{"formula": "M-phase (P21/c) Hf₀.₅Zr₀.₅O₂ (011) film with 8 layers of metal ions and vacuum on both sides", "case": "hafnium planes alternating with zirconium planes, each surface having 3 oxygen atom(s) per 38 Å² cell replaced with 2 fluorine atoms apiece", "xc": "r²SCAN+rVV10", "remark": "not checked against measurements", "interlayer relaxation between cation layers 7 and 8 relative to the bulk (numbered from the surface with the higher vacuum level) [%]": 10.3}
{"formula": "a-SiO₂ with a surface OH coverage of 4.1 per nm²", "case": "reaction O-H* + Ru(dmbd)(CO)3 → O-Ru(CO)3(dmbd·H)* (Ru(dmbd)(CO)3 = tricarbonyl(2,3-dimethylbutadiene)ruthenium) at a full inhibitor layer of butylphosphonic acid (bound by BuPO3H2 + OH* → PC4H10O3* + H2O; 3.4 per nm²), less one molecule per cell,, lateral cell area: 1.45 nm²", "xc": "r²SCAN+rVV10", "remark": "not checked against measurements; an unconfirmed saddle; one patch of a glass that a learned potential made; the slab has a lower form", "transition-state level, with the zero of energy at the separated reactants [eV]": 1.12, "activation barrier from the adsorbed state [eV]": 1.94}
{"formula": "diamond cubic Si", "sg": "Fd3̄m, cubic", "case": "Asᵢ, defect charge +1, concentration 1e20 cm⁻³, carrier-phonon scattering not included", "xc": "PBEsol (partly with r²SCAN force constants) + T-matrix and Boltzmann transport", "remark": "the same calculation in r2SCAN missed its lab check on dopants that give free carriers; from a small supercell, whose images affect the defect strongly", "phonon thermal conductivity at 300 K with mean free paths limited to 20 nm by boundary scattering [W m-1 K-1]": 10.3, "phonon thermal conductivity at 300 K with mean free paths limited to 100 nm by boundary scattering [W m-1 K-1]": 17.2, "phonon thermal conductivity at 300 K with mean free paths limited to 1000 nm by boundary scattering [W m-1 K-1]": 25.6}
{"formula": "gaseous CH2=CF⁻", "case": "singlet, anion of: 1-fluorovinyl radical", "xc": "ωB97X-D3(BJ)", "Hirshfeld charge q(F) [e]": -0.24, "Hirshfeld atomic charge of the C with no bonds to H [e]": -0.41, "Hirshfeld charge of the CH₂ group [e]": -0.35}
{"formula": "gas-phase reaction YCl2(OiPr) → YCl2 + OiPr", "xc": "a collision-limit estimate on PBE0-D3(BJ)", "remark": "not checked against measurements", "log10(k∞,max/s⁻¹) at 200 °C": -34.4, "log10(k∞,max/s⁻¹) at 300 °C": -25.2, "log10(k∞,max/s⁻¹) at 400 °C": -18.7}
{"formula": "SiO₂-covered Si(001)", "case": "Si atom (bonded to 4 O at 1.61 to 1.63 Å; 5.3 Å into the amorphous SiO2 from the interface) in a stack", "xc": "PBEsol ΔSCF on HSE06 geometries", "remark": "atoms' shifts narrowly missed their lab check; one small model of the interface; the frozen core made Si's shifts 12% too large in test molecules; includes this model's interface dipole", "Si 2p core-level shift with respect to the mean binding energy in the silicon interior [eV]": 3.86, "initial-state (IS) term of the Si 2p core-level shift (CLS) with the mean line inside the Si taken as zero [eV]": 1.50, "final-state contribution to the Si 2p core-level shift relative to the mean line inside the silicon [eV]": 2.36}
{"formula": "the reaction Ta(NH3)Cl2* → Ta(HCl)(NH2)Cl* on N-terminated ε-TaN(10-11)", "xc": "harmonic transition-state theory on rev-vdW-DF2", "remark": "this method missed its lab check on barriers; further bonds break past the saddle", "base-10 logarithm of the forward reaction rate constant in s⁻¹ at 200 °C": -5.8, "base-10 logarithm of the forward reaction rate constant in s⁻¹ at 300 °C": -2.5, "base-10 logarithm of the forward reaction rate constant in s⁻¹ at 400 °C": -0.2, "decadic logarithm of the backward rate coefficient in s⁻¹ at 300 °C": 6.9}
{"formula": "a-Ga-Zn-O (cation ratio Ga:Zn = 1:5)", "case": "Zn atom (neighbours O at 1.92, 1.96, 1.97 and 1.99 Å; nearest metal Zn at 2.90 Å), defect-free quenched configuration #1", "xc": "HSE06 ΔSCF on r²SCAN geometries", "remark": "not checked against measurements; a learned potential made the glass", "XPS chemical shift ΔEb of the Zn 2p level relative to its mean in the defect-free film [eV]": -0.11}
{"formula": "isolated neutral Ge–Bi atom pair", "case": "lowest-energy state found, with respect to the isolated atoms", "xc": "scalar-relativistic r²SCAN", "remark": "not checked against measurements", "interatomic potential at 0.8 Å [eV]": 594.2, "interatomic potential at 0.9 Å [eV]": 364.2, "interatomic potential at 1 Å [eV]": 225.3}
{"formula": "a Si dangling bond (backed by three C) near the interface of SiO2 on the polar faces of 4H-SiC", "case": "0.8 Å into the 4H-SiC from interface 1, the Si face, (0001), of 4H-SiC against SiO2, total charge 0, reaction: Si-H → H in one of that atom's back bonds", "xc": "RPBE + transition-state theory with a kT/h prefactor", "remark": "one path at one site in one model; the same calculation in HSE06 missed its lab check", "log10 of the zero-point-energy-corrected forward reaction frequency in Hz (s⁻¹) at 125 °C": -26.1, "log10 of the zero-point-energy-corrected forward reaction frequency in Hz (s⁻¹) at 400 °C": -9.9}
{"formula": "isolated neutral Lu–Ir atom pair", "case": "lowest-energy state found, with respect to the isolated atoms", "xc": "scalar-relativistic PBE0", "remark": "not checked against measurements; lacks spin-orbit coupling, which matters here", "interatomic potential at 1.1 Å [eV]": 158.6, "interatomic potential at 1.2 Å [eV]": 94.80, "interatomic potential at 1.3 Å [eV]": 55.91, "interatomic potential at 1.4 Å [eV]": 31.89, "interatomic potential at 1.5 Å [eV]": 17.01, "interatomic potential at 1.6 Å [eV]": 7.824}
{"formula": "gaseous WSF3⁻", "case": "singlet, anion of: trifluorosulfidotungsten", "xc": "ωB97M-V//ωB97X-D3(BJ)", "E(triplet) − E(singlet) [eV]": 0.24}
{"formula": "polar orthorhombic Hf₀.₅Zr₀.₅O₂ containing Si on 3.12% of cation sites and uncompensated V_O on 3.12% of O sites", "case": "stress-free, one Zr₁₆Hf₁₅SiO₆₂ SQS, monodomain, 1 = long axis, 3 = polarization direction with fluorite as the nonpolar reference", "xc": "r²SCAN+rVV10", "remark": "not checked against measurements", "piezo coefficient d33 [pm/V]": -1.7, "piezo coefficient d31 [pm/V]": -2.6, "piezo coefficient d32 [pm/V]": -3.3, "piezo coefficient d15 [pm/V]": -2.2, "piezo coefficient d24 [pm/V]": 7.0, "d33,f with in-plane substrate clamping, along c [pm/V]": -3.46}
{"formula": "Pt(MeCp)(CH3)2 adsorbed on Si-terminated PtSi(011) (axes b < a < c)", "xc": "RPBE//rev-vdW-DF2", "remark": "the same calculation in rev-vdW-DF2 missed its lab check", "ΔEf (vs. Pt(s), CH₄(g), H₂(g)) [eV]": 8.93}
{"formula": "reaction Si3H8* → SiH3SiHSiH3* + H* on Ru/Si-terminated CsCl-type RuSi(110) precovered with 1.2 dmbd per nm²", "case": "1.7 nm² cell, dmbd: 2,3-dimethylbutadiene", "xc": "harmonic transition-state theory on r²SCAN+rVV10//rev-vdW-DF2", "remark": "the same calculation in rev-vdW-DF2 missed its lab check on clean surfaces' barriers; an adsorbate has partly split; it may split as it lands; the surface itself rearranges", "base-10 logarithm of the forward reaction rate constant in s⁻¹ at 200 °C": 4.4, "base-10 logarithm of the forward reaction rate constant in s⁻¹ at 300 °C": 5.8, "base-10 logarithm of the forward reaction rate constant in s⁻¹ at 400 °C": 6.8}
{"formula": "bare molybdenum(110) versus amorphous SiO₂, OH coverage 4.1 nm⁻²", "case": "initial uptake of tricarbonyl(trimethylenemethane)ruthenium after the inhibitor 3-hexyne (100 Pa; a full layer wherever it stays), precursor gas at 10 Pa", "xc": "transition-state theory on r²SCAN+rVV10 (no better than guessing on published processes)", "remark": "this method missed its lab check on sticking probabilities; first steps on ideal surfaces, not a film's selectivity; one patch of a glass that a learned potential made; the limits are for a further step that takes 1 s or no time; the reference surface relaxed to a lower form; the slab has a lower form; this approach missed its lab check on selectivity; uptake on Mo(110) is rough", "minimum log10 ratio of the uptake rate on Mo(110) to that on SiO₂ at 250 °C": -11.7, "minimum log10 ratio of the uptake rate on Mo(110) to that on SiO₂ at 350 °C": -10.0, "log10(uptake rate on Mo(110) / uptake rate on SiO₂) at 250 °C, upper limit": -10.2, "log10(uptake rate on Mo(110) / uptake rate on SiO₂) at 350 °C, upper limit": -6.7}
{"formula": "a-Ga-Zn-O (cation ratio Ga:Zn = 5:1)", "case": "Ga atom (neighbours O at 1.82, 1.84, 1.86 and 1.97 Å; nearest metal Ga at 3.08 Å; 4.47 Å from the defect) at an O vacancy holding one H (charge 0; as H on metal; the missing O was bonded to 3 Ga; nearest metals Ga at 1.8 Å, Ga at 2.0 Å, Ga at 2.1 Å, Ga at 3.2 Å and Ga at 3.4 Å)", "xc": "HSE06 on r²SCAN geometries", "remark": "not checked against measurements; a learned potential made the glass; it may ionize in a larger cell; this method's Ga and In couplings were 30 to 70% too small in two measured radicals; the isotropic part lacks core polarization; this form is never the stable one in HSE06", "⁶⁹Ga isotropic HFC constant [MHz]": 193, "⁶⁹Ga hyperfine tensor eigenvalue closest to zero [MHz]": 190, "⁶⁹Ga HFC tensor principal value of intermediate magnitude [MHz]": 190, "⁶⁹Ga hyperfine principal value (largest in magnitude) [MHz]": 200}
{"formula": "bulk solid phase of MgF₂", "sg": "P42/mnm", "case": "etch reaction MgF2(s) + HNMe2(g) → MgF(NMe2)(g) + HF(g)", "xc": "HSE06-D3(BJ)//r²SCAN+rVV10", "remark": "only r2SCAN+rVV10 has a lab check's verdict", "overall energy of reaction per atom etched [eV]": 5.61}
{"formula": "C in place of one Ni atom 4.4 Å below the Ni-terminated δ-Ni2Si(100) surface", "case": "axes b < a < c, C relaxes off the site", "xc": "rev-vdW-DF2", "height of the carbon atom over the uppermost atoms of the pristine surface [angstrom]": -2.83, "C off-centering distance [angstrom]": 1.75, "d_min(C–Si) [angstrom]": 1.80, "d_min(C–Ni) [angstrom]": 1.84, "Bader effective charge of C [e]": -1.25, "maximum host-atom displacement [angstrom]": 0.31}
{"formula": "AlN(0001) with adsorbed H", "case": "reaction Ga(CH3)3(g) + H* → Ga(CH3)2* + CH4(g) (exchange with a surface group; the molecule's C atom bonds to the surface group's H atom, and the rest of the molecule stays on the surface) at a surface Al atom, H coverage of 3/4 monolayer, surface supercell of 1.00 nm²", "xc": "HSE06-D3(BJ)//r²SCAN+rVV10", "remark": "not checked against measurements; other bonds change too; the product isn't quite the equation's", "E(separated products) − E(separated reactants) [eV]": -0.30, "reaction energy to the adsorbed product state, referenced to the separated reactants, before desorption [eV]": -0.46, "ΔE_des of the gaseous product [eV]": 0.16}
{"formula": "hydroxylated monoclinic HfO₂ (1̄11) facet with 2.3 terminal OH and 2.3 μ-OH groups per nm²", "case": "surface Hf atom (bonded to 6 O, and to Cl of the adsorbate; 1.9 Å below the adsorbate-free surface's top heavy atom) beside intact adsorbed Cl2, at a coverage of 0.76/nm²", "xc": "r²SCAN ΔSCF on r²SCAN+rVV10 geometries", "remark": "its lab check passed, but had no case like this; less sure for a transition metal in a compound", "ΔBE(Hf 4f7/2) vs. the substrate peak [eV]": 0.19, "initial-state part of BE(Hf 4f7/2) − BE(substrate Hf 4f7/2) [eV]": 0.14, "final-state term of ΔEB(Hf 4f7/2) relative to the substrate peak [eV]": 0.05}
{"formula": "layered hexagonal Al₀.₆₇Sc₀.₃₃N (layers constrained to be planar) doped with 6.25% Zn on the cation sublattice and charge-compensated by 2.08% vacancies on the N sublattice", "case": "zero pressure, one Al₂₉Sc₁₆Zn₃N₄₇ SQS", "xc": "r²SCAN", "remark": "not checked against measurements", "lattice parameter a [angstrom]": 3.452, "c-axis lattice parameter [angstrom]": 4.292}
{"formula": "gas-phase dissociative electron attachment e⁻ + GaCl2(dmp) → GaCl(dmp) + Cl⁻", "case": "dmp: 3-dimethylaminopropyl", "xc": "r²SCAN-D4//ωB97X-D3(BJ)", "remark": "not checked against measurements", "0 K thermochemical threshold energy [eV]": 1.03}
{"formula": "isolated neutral Ga–Cs atom pair", "case": "lowest of the calculated electronic states", "xc": "scalar-relativistic r²SCAN", "excitation energy from the lowest to the next electron configuration found at 0.8 Å [eV]": 0.91, "excitation energy from the lowest to the next electron configuration found at 2.2 Å [eV]": 0.99, "excitation energy from the lowest to the next electron configuration found at 2.4 Å [eV]": 0.97, "excitation energy from the lowest to the next electron configuration found at 2.6 Å [eV]": 0.78, "excitation energy from the lowest to the next electron configuration found at 2.8 Å [eV]": 0.44}
{"formula": "one Rh atom on free-standing graphene with a six-atom hole (one ring) whose 6 rim atoms are replaced by O", "case": "at the transition state for passing through", "xc": "r²SCAN+rVV10", "energy required to deform the sheet [eV]": 0.04}
{"formula": "Ta(NMe2)5 adsorbed on bare rutile SnO2(110)", "case": "adsorbed as the whole molecule, 0.78 per square nanometre", "xc": "RPBE-D3//r²SCAN+rVV10", "remark": "not checked against measurements; partly dissociated, with a bond stretched by over 18%; the gap nearly closes, so it's sensitive to the cell and method; depends on the slab's thickness", "energy of adsorption, negative when adsorption is favorable [eV]": -1.80}
{"formula": "V_O in a-In-Ga-O (In:Ga = 1:5)", "xc": "HSE06 (relaxed in HSE06) + transition-state theory with r²SCAN prefactors", "remark": "a learned potential made the glass; not checked against measurements", "standard deviation across samples of the Arrhenius activation energy of defect diffusion, charge state +2, 100 to 400 °C [eV]": 0.26}
{"formula": "exposed (100) plane of delta-phase ZnCl₂", "case": "reaction Zn(PMe3)* + PMe3(g) → Zn(PMe3)2* at a top Zn atom (originally bonded to 4 Cl), lateral cell area of 1.82 nm²", "xc": "HSE06-D3(BJ)//r²SCAN+rVV10", "remark": "not checked against measurements; a state may be metastable", "ΔE_rxn for the ligand-uptake step [eV]": -0.81}
{"formula": "cleavage of iodine from surface-bound WO₂I₂, with WO₂I and I both staying adsorbed, on tetragonal WSi₂(112) terminated by silicon", "xc": "optB88-vdW//rev-vdW-DF2", "remark": "the same calculation in rev-vdW-DF2 missed its lab check; the saddle is mainly another motion than the bond's breaking", "ETS − E(gas-phase reactant) [eV]": -2.94}
{"formula": "Pt(111) with adsorbed CH₂", "xc": "rev-vdW-DF2", "q_Bader(ads) [e]": -0.04, "ΔΦ upon adsorption (1 adsorbate per 1.29 nm²) [eV]": -0.25, "highest adsorbate normal-mode frequency (harmonic approximation) [cm^-1]": 3012}
{"formula": "gaseous AlCl3(NCMe)", "case": "name: (acetonitrile)trichloroaluminium", "xc": "PBE0-D3(BJ)//ωB97X-D3(BJ)", "remark": "not checked against measurements", "vertical ionization energy [eV]": 10.08, "IP_ad [eV]": 9.67, "vertical first electron affinity [eV]": 0.23, "AEA [eV]": 1.34, "anion vertical detachment energy [eV]": 3.03}
{"formula": "H-passivated Ge(100)-2×1 surface made up of H–Ge–Ge–H dimers", "case": "band of the Ge-H stretch of GeH bonded to three Ge (one mode per cell) at the reacting site after the step Ge-H* + HfCl4 → Ge-HfCl3* + HCl, lateral cell size 1.3 nm²", "xc": "r²SCAN+rVV10", "remark": "the product may have lower forms", "harm. freq. [cm^-1]": 2040, "anharmonic wavenumber estimated from a Morse potential [cm^-1]": 1959, "harmonic wavenumber after deuteration (H → D) [cm^-1]": 1453}